formula  space group  system  functional  remark  result
monoclinic ZrO2  P21/c  Ga on Zr's site next to La on Zr's site, charge -1, spin 1/2, about C1 symmetry, nucleus: Ga with 5 O at 1.91 to 2.05 Å, part of the defect, 2.89 Å from the atom with the most spin  HSE06  this charge is never the stable one  ⁶⁹Ga quadrupole coupling constant -11.7 MHz; asymmetry parameter of the electric-field-gradient (EFG) tensor 0.49; net spin within the atom's Voronoi cell -0.005 electrons; l = 0 projected spin population in the atom's PAW sphere -0.002 electrons; p-orbital spin population in the atom's PAW sphere -0.004 electrons
wurtzite GaN  P63mc  Mn on Ga's site next to interstitial Be, charge +1, spin 5/2, about Cs symmetry, nucleus: Ga with 4 N at 1.91 to 1.97 Å, 3.21 Å from the atom with the most spin  HSE06  -  ⁶⁹Ga quadrupole coupling constant 7.88 MHz; asymmetry parameter of the electric-field-gradient (EFG) tensor 0.84; net spin within the atom's Voronoi cell 0.009 electrons; l = 0 projected spin population in the atom's PAW sphere 0.003 electrons; p-orbital spin population in the atom's PAW sphere 0.004 electrons; atomic d spin population ρd (PAW sphere) 0.003 electrons
monoclinic gallia  -  Li_Ga–Sn_Ga center, charge +1, spin 1, on the Ga site with 4 O at a mean 1.84 Å and the Ga site with 6 O at a mean 2.00 Å, about Cs symmetry, nucleus: Ga with 6 O at 1.93 to 2.07 Å, 2.01 Å from the atom with the most spin, mean of 2 alike  HSE06  -  ⁶⁹Ga quadrupole coupling constant 10.9 MHz; asymmetry parameter of the electric-field-gradient (EFG) tensor 0.89; net spin within the atom's Voronoi cell -0.006 electrons; l = 0 projected spin population in the atom's PAW sphere -0.004 electrons; p-orbital spin population in the atom's PAW sphere -0.007 electrons
monoclinic InGaZnO4  P2/m, #10  technetium at the gallium position, Ga and Zn ordered in rows, charge +1, spin 3/2, about Cs symmetry, nucleus: Ga with 4 O at 1.88 to 1.91 Å, 3.2 Å from the atom with the most spin  r2SCAN on HSE06 geometries  -  ⁶⁹Ga quadrupole coupling constant -9.85 MHz; net spin within the atom's Voronoi cell 0.011 electrons
bixbyite In2O3  Ia-3  Ga on In's site next to N on O's site, charge 0, spin 1/2, on the In site with 6 O at a mean 2.19 Å, about C1 symmetry, nucleus: Ga with 4 O at 1.97 to 2.25 Å and 1 N at 2.00 Å, part of the defect, 2.0 Å from the atom with the most spin  r2SCAN on HSE06 geometries  -  ⁶⁹Ga quadrupole coupling constant -18.6 MHz; net spin within the atom's Voronoi cell -0.010 electrons